Calculated properties

crystal, case, theory, shortest O-Al bond length between adsorbate and surface [Å], largest change in C-O bond length on adsorption [Å]
tBuOH adsorbed on bare α-Al2O3(0001), "adsorbed as the whole molecule, 0.73 per square nanometre", r2SCAN+rVV10, 1.88, 0.055